Computed values

r2SCAN meta-GGA predicts that CaYbNi4Ge2 (P-6m2) has an ε′(633 nm) of -4.2 and an ε2 at 633 nm of 9.7.
r2SCAN+rVV10 predicts that K2LiRhBr6 (P-3m1) has a 3p orbital population per K atom (occupied states) of 6.0, an occupied K 3p band center relative to the valence band maximum of -12.84 eV, a 4d orbital population per Rh atom (occupied states) of 7.8, an occupied Rh 4d band center relative to the valence band maximum of -1.93 eV, a 4p orbital population per Br atom (occupied states) of 5.5 and an occupied Br 4p band center relative to the valence band maximum of -2.10 eV.
r2SCAN+rVV10 shifted to the HSE06 gap predicts that CsNaP3 (Fmmm) has a RI at 589 nm (along a) of 2.67, a real part of the refractive index for E ∥ b at 589 nm of 2.30 and a n (E ∥ c, λ = 589 nm) of 3.97.
r2SCAN shifted to the HSE06 gap predicts that NaPa2WO8 (Cmmm) has a RI at 589 nm (along a) of 2.33, a real part of the refractive index for E ∥ b at 589 nm of 3.71 and a n (E ∥ c, λ = 589 nm) of 2.63.
r2SCAN meta-GGA predicts that BaY2ZnO5 (Pnma) has a mean Bader charge on barium atoms of 1.54 e, a mean Bader charge on yttrium atoms of 2.19 e, a mean Bader charge on zinc atoms of 1.23 e and a mean Bader charge on oxygen atoms of -1.43 e.
r2SCAN meta-GGA gives CoRh3 (Imm2) a ΔEf of 0.01 eV/atom.
r2SCAN meta-GGA gives LiMnIO6 (P312) a 3d orbital population per Mn atom (occupied states) of 4.8, an occupied Mn 3d band center relative to the valence band maximum of -2.95 eV, a 5p orbital population per I atom (occupied states) of 1.4, an occupied I 5p band center relative to the valence band maximum of -6.36 eV, a 2p orbital population per O atom (occupied states) of 4.9 and an occupied O 2p band center relative to the valence band maximum of -2.69 eV.
r2SCAN meta-GGA gives LaYIr2Ga2 (P-3m1) a reflectivity for light of wavelength 450 nm of 51 %, a reflectivity for light of wavelength 550 nm of 57 %, a reflectivity for light of wavelength 633 nm of 54 % and a reflectivity for light of wavelength 650 nm of 53 %.